DFT results

* CsH2SbO4 (space group P21): revPBE atomic volume 20 Å3/atom
* Ga₂NP (space group P-6m2, #187), same cell size and shape as Al₂NP: rev-vdW-DF2 (remark: doubtful) electronic DOS in a window of about ±0.2 eV centered on the Fermi energy 0.080 states/eV per atom
* TiPdNi₂Si₄ (space group Pm, #6), -3% (001) biaxial strain, out-of-plane dimension fixed: revPBE electronic DOS in a window of about ±0.2 eV centered on the Fermi energy 0.570 states/eV per atom, strain energy per atom 24.52 meV atom⁻¹, average in-plane stress (tensile positive) -10.11 GPa
* hexagonal zinc monosulfide, wurtzite input cell: DFT (r2SCAN) computed lowest direct bandgap 2.794 eV [experimental value: band gap 3.91 eV (2H, 2 K, gap at Gamma)]
* TiSiC₂ (space group Pmm2, #25): rev-vdW-DF2 enthalpy of formation 0.3 eV per atom
* YScAlN₃ (space group P3m1, #156): r2SCAN+D3(BJ) atomic volume 11 Å3/atom
* In4Al2Sb2PN3 (space group Pm): DFT (LDA) (remark: doubtful) electronic DOS in a window of about ±0.4 eV centered on the Fermi energy 0.144 states/eV per atom
* Y₃Sc₂In₃N₈ (space group Cm, #8), +2% (010) biaxial strain: PET-OMAD-S (machine-learned potential) atomic volume 13 Å3/atom
* C₃Si₂ (space group R3m, #160), +1% (0001) biaxial strain: DFT-PBEsol a-axis lattice constant 3.021 Å, c 37.44 Å, D_calc 3.105 g cm⁻³, mean nearest-neighbour (NN) spacing 1.742 Å, smallest first-neighbour distance of carbon 1.529 Å, distance from carbon to the furthest atom in its first coordination sphere 1.885 Å
* GeSiC2 (space group R3m), at 3 GPa: PBE+D3(BJ) (remark: doubtful) computed band-gap energy 0.0 eV
* Re4SeTe7 (space group P3m1), on the lattice of W4SeTe7: rev-vdW-DF2 net magnetization 0.0 Bohr magnetons per atom
* Pb₃Ta₂O₈ (space group C2, #5): DFT-PBEsol harmonic average of the effective mass of holes over crystal directions 1.257 mₑ